First-principles data

SiO2 on (1-100) 4H-SiC, O atom (bonded to 2 Si at 1.63 to 1.65 Å with an angle of 124°; 0.3 Å into the amorphous SiO2 from the interface) in a stack by r2SCAN ΔSCF on HSE06 geometries (remark: atoms' shifts narrowly missed their lab check; one small model of the interface) → O 1s BE shift (reference: mean peak position inside the amorphous SiO2 film) -0.64 eV
shorted metal-insulator-metal capacitor with RhAl(110) electrodes and a wurtzite GaN(0001) dielectric, 8 cation planes thick, CsCl-type RhAl strained to fit the film, abrupt single-domain model by r2SCAN+rVV10 (remark: this method missed its lab check; the electrode is strained by up to 7.4%; includes any change in the interface's bonding) → n-type Schottky barrier for P away from the electrode relative to P toward it -0.78 eV, switching-induced shift of the electron injection barrier, extrapolated to a thick film (P away from minus toward the electrode) -0.76 eV, λ_eff -0.025 Å